DFT results

According to MS-PBEl, copper (+2% uniaxial deformation along [110]) has a density of states within about 0.2 eV of the Fermi level of 0.297 states/eV per atom, a mean Fermi velocity of 10.96 10⁵ m/s, an energy relative to the unstrained cell of 1.437 meV/atom and a uniaxial stress, positive in tension of 2.478 GPa.
At the PBEsol level, SrPtP (P63/mmc) shows a calculated band gap of 0.00 eV.
According to PBEsol, Ca3SbBr3 (Pm-3m, #221) has a mean electronic relative permittivity of 5.337, a long-wavelength refractive index (mean over directions) of 2.310 and a birefringence (extraordinary less ordinary index) of 0.000.
According to rVV10, AuC4N3 (Ima2, #46) (remark: doubtful: it relaxed to a cell whose proportions differ from the given one's by over 8%) has a lowest optical phonon at the zone centre (negative if imaginary) of -110.7 cm⁻¹.
According to PBEsol, the silver lead bromide Ag2PbBr4 (C2/m, #12) ((010) biaxial strain, ε∥ = +1.5%, ε⊥ = 0) has an energy relative to the unstrained cell of 1.253 meV/atom and a mean in-plane stress, positive in tension of 0.421 GPa.
According to PBEsol, Zr2N2O (I4/mmm, #139) (remark: without LO-TO splitting) has a highest zone-center phonon of 752 cm-1.
According to r2SCAN, CuSbS (Pnma, #62) has a density of 5.351 g/cm³, a mean distance to the nearest neighbour of 2.349 Å, a lattice constant a of 11.96 Å, a lattice constant b of 4.003 Å, a lattice constant c of 5.635 Å and a mean distance from the S site to its 4 nearest neighbours of 2.351 Å.
In the lab, unstrained Mg3Sb2 (hexagonal, P-3m1) shows a band gap of 0.82 eV. At the HSE06 level, magnesium antimonide (P-3m1, #164) (+1% uniaxial deformation along [0001]) shows a calculated band gap of 0.61 eV.
According to PET-OMat-S+D3(BJ) (machine-learned potential), TCNE (P21/c, #14) has a lowest optical phonon at the zone centre (negative if imaginary) of 43.59 cm⁻¹.
At the PBEsol level, the calcium tantalum oxide Ca2TaO3 (C2/m, #12) shows a volume of 12.0 Å³/atom.
According to PET-MAD-S 1.6+D3(BJ) (machine-learned potential), ordered Hf0.5Zr0.5S2 (C2/m, #12) (-4.5% uniaxial deformation along [010]) has a volume of 22.4 Å³/atom.
At the DD-r2SCANH level, lanthanum hafnium oxide (C2/m, #12) shows a calculated smallest direct gap of 7.064 eV.